Calculated properties

| crystal | space group | system | theory | Voigt–Reuss–Hill shear modulus [GPa] | Young's modulus (Voigt–Reuss–Hill average) [GPa] | second-order elastic constant C11 [GPa] | second-order elastic constant C12 [GPa] | second-order elastic constant C13 [GPa] | second-order elastic constant C33 [GPa] |
|---|---|---|---|---|---|---|---|---|---|
| Y4Ru2Zn2BC | P4/mmm | 1 + 1 superlattice | MACE-MPA-0 (machine-learned potential) | 37.66 | 99.15 | 114.3 | 69.66 | 45.47 | 306.2 |